Computed values

Q: What does HISS give for a Si dangling bond (backed by two Ge and one Si) with added CH3 near the interface of HfO2/SiO2 on Si0.75Ge0.25(001) strained to Si (0.6 Å into the Si0.75Ge0.25 from interface 4, the lower (001) face of Si0.75Ge0.25 against SiO2) (remark: one site in one model; the site was built around H, so may be tight; a lower structure may be missing; not checked against measurements)?
A: The passivation reaction energy (negative if exothermic) exchanging atoms with graphite and H2 molecules (Fermi level at mid-gap of Si0.75Ge0.25) is -1.13 eV and the passivation reaction energy (negative if exothermic) from CH4, releasing 1/2 H2 (Fermi level at mid-gap of Si0.75Ge0.25) is 0.32 eV.

Task: estimate the HISS result for a Si dangling bond (backed by three Si, a model of the Pb1 centre) with added CH3 near the interface of Si(001) surface covered with SiO<sub>2</sub> (distance from interface 2 into the Si: 0.7 Å) (remark: one site in one model; the site was built around H, so may be tight; a lower structure may be missing; not checked against measurements).
Answer: passivation reaction energy (negative if exothermic) exchanging atoms with graphite and H2 molecules (Fermi level at mid-gap of Si) -1.90 eV and defect passivation energy with CH<sub>4</sub> as the reactant and 1/2 H<sub>2</sub> as the byproduct (Fermi energy at the center of the silicon bandgap, negative if exothermic) -0.45 eV